a-ZrYOxNy (Zr:Y = 58:42, O:N = 58:42); r²SCAN+rVV10 (remark: a learned potential made the glass); density: 5.341 g/cm³; Young's modulus: 133 GPa; mean coordination of the cations: 5.85; mean bond length: 2.225 Å; formation energy: -2.84 eV/atom
a-SiSrYCaOxNy (Si:Sr:Y:Ca = 63:21:9:7, O:N = 83:17); r²SCAN+rVV10 (remark: a learned potential made the glass); density: 3.313 g/cm³; Young's modulus: 83.7 GPa; mean coordination of the cations: 4.92; mean bond length: 2.075 Å; formation energy: -2.84 eV/atom
a-Ge0.12Sb0.18Te0.7; r²SCAN+rVV10 (remark: a learned potential made the glass); density: 5.753 g/cm³; Young's modulus: 22.1 GPa; mean coordination: 2.62; mean bond length: 2.824 Å; formation energy: 0.0351 eV/atom
a-La0.55Si0.29Hf0.16O1.725; r²SCAN+rVV10 (remark: a learned potential made the glass); density: 5.785 g/cm³; Young's modulus: 90.0 GPa; mean coordination of the cations: 5.98; mean bond length: 2.263 Å; formation energy: -3.57 eV/atom
a-Si0.18Sb0.19Te0.63; r²SCAN+rVV10 (remark: a learned potential made the glass); density: 5.109 g/cm³; Young's modulus: 19.8 GPa; mean coordination: 2.62; mean bond length: 2.698 Å; formation energy: 0.0120 eV/atom
a-In0.47Ga0.25Sn0.2Al0.08O1.6; r²SCAN+rVV10 (remark: a learned potential made the glass); density: 6.183 g/cm³; Young's modulus: 115 GPa; mean coordination of the cations: 5.33; mean bond length: 2.057 Å; formation energy: -1.93 eV/atom
a-Ti0.58Nb0.36Y0.06O2.15; r²SCAN+rVV10 (remark: a learned potential made the glass); density: 4.391 g/cm³; Young's modulus: 108 GPa; mean coordination of the cations: 5.85; mean bond length: 1.988 Å; formation energy: -3.14 eV/atom
a-As0.2Te0.53S0.27; r²SCAN+rVV10 (remark: a learned potential made the glass); density: 4.797 g/cm³; Young's modulus: 18.7 GPa; mean coordination: 2.31; mean bond length: 2.564 Å; formation energy: 0.0517 eV/atom
a-Co0.6B0.24P0.16; r2SCAN (remark: a learned potential made the glass); density: 7.470 g/cm³; mean coordination: 11.0; mean bond length: 2.341 Å; formation energy: -0.127 eV/atom
a-HfYOxNy (Hf:Y = 53:47, O:N = 78:22); r²SCAN+rVV10 (remark: a learned potential made the glass); density: 7.553 g/cm³; Young's modulus: 129 GPa; mean coordination of the cations: 6.05; mean bond length: 2.211 Å; formation energy: -3.30 eV/atom
a-Zr0.58Ta0.3Si0.12O2.15; r²SCAN+rVV10 (remark: a learned potential made the glass); density: 6.072 g/cm³; Young's modulus: 122 GPa; mean coordination of the cations: 6.09; mean bond length: 2.053 Å; formation energy: -3.37 eV/atom
amorphous Co67Ta17P10Si6; r2SCAN (remark: a learned potential made the glass); density: 10.43 g/cm³; mean coordination: 12.2; mean bond length: 2.568 Å; formation energy: -0.146 eV/atom
a-Hf0.56Al0.44O1.78; r²SCAN+rVV10 (remark: a learned potential made the glass); density: 7.321 g/cm³; Young's modulus: 157 GPa; mean coordination of the cations: 5.69; mean bond length: 2.001 Å; formation energy: -3.52 eV/atom
a-Al0.75Ti0.25O1.625; r²SCAN+rVV10 (remark: a learned potential made the glass); density: 3.451 g/cm³; Young's modulus: 153 GPa; mean coordination of the cations: 4.93; mean bond length: 1.852 Å; formation energy: -3.24 eV/atom
amorphous As27Ge8Te65; a learned potential; density: 5.373 g/cm³; number density: 29.69 atoms/nm³; mean coordination: 2.585
a-Si0.72B0.28O1.86; r²SCAN+rVV10 (remark: a learned potential made the glass); density: 2.117 g/cm³; Young's modulus: 51.8 GPa; mean coordination of the cations: 3.71; mean bond length: 1.562 Å; formation energy: -2.86 eV/atom